Task: estimate the DFT-PBE result for SrPd2As2 in I4/mmm.
Answer: net magnetic moment μ 0.0 μ_B/atom

Q: What does DFT-r2SCAN give for lithium hypomanganate in Pmn21 (remark: the magnetic order is undecided)?
A: The net magnetic moment μ is 0.2 μ_B/atom.

Task: estimate the DFT-PBEsol result for Li13Sb3Te2 in I4/mmm.
Answer: net magnetic moment μ 0.0 μ_B/atom

Task: estimate the DFT-r2SCAN result for Na3Ni2SbO6 in C2/m.
Answer: net magnetic moment μ 0.0 μ_B/atom

Q: What does r2SCAN+rVV10 give for Bi25O24Cl27 in Pm?
A: The net magnetic moment μ is 0.0 μ_B/atom.

Task: estimate the r2SCAN+U result for CdFeIn4O8 in F-43m.
Answer: net magnetic moment μ 0.0 μ_B/atom

Task: estimate the DFT-r2SCAN result for Ca5SiAs2 in Cmcm.
Answer: net magnetic moment μ 0.0 μ_B/atom

Task: estimate the DFT-r2SCAN result for RbPbLu4Te4 in P63/mmc.
Answer: net magnetic moment μ 0.0 μ_B/atom

Task: estimate the r2SCAN+rVV10 result for Rb2CoVS4 in Fddd (remark: the magnetic order is undecided).
Answer: net magnetic moment μ 0.0 μ_B/atom

Q: What does r2SCAN+rVV10 give for Ba2Mg2Bi2O in I4/mmm?
A: The net magnetic moment μ is 0.0 μ_B/atom.

Task: estimate the r2SCAN+rVV10 result for Ra2BaBr6 in P-62m.
Answer: net magnetic moment μ 0.0 μ_B/atom

Q: What does DFT-r2SCAN give for Li4Sr3Mn2N6 in C2/m?
A: The net magnetic moment μ is 0.0 μ_B/atom.